Calculated properties

At the r2SCAN+rVV10 level, CuCrP<sub>2</sub>Se<sub>6</sub> (CCPSe) (C2) shows a mean atomic volume of 22.2 Å³ per atom.
At the r2SCAN level, Mn<sub>2</sub>BaGeAs (I4mm) shows a mean atomic volume of 22.8 Å³ per atom.
At the G₀W₀@r2SCAN, before the exciton level, RbGeH<sub>3</sub> (rubidium germyl) (Pnma) shows a calculated G0W0 band gap without excitonic effects of 4.58 eV.
At the HSE06 with spin-orbit coupling level, LuNaO<sub>2</sub> (I4<sub>1</sub>/amd) shows an E<sub>g</sub>^dir − E<sub>g</sub> (HSE06+SOC) of 0.00 eV.